Simulation summary

Crystal & Symmetry & Case & Functional & Result \\
\hline
Fe5CoNi4 & P4/m & (110) surface, 7.9 Å film & HSE06 & magnetization M 2.1 μB per atom \\
chalcopyrite magnesium silicon diphosphide & I-42d, #122 & Re_Mg center, 10% Re & r2SCAN & lattice constant a 5.648 Å; cell parameter along the c axis 10.37 Å; mean distance between the dopant and its 4 nearest neighbours 2.321 Å; relative change in volume per atom -0.912 % \\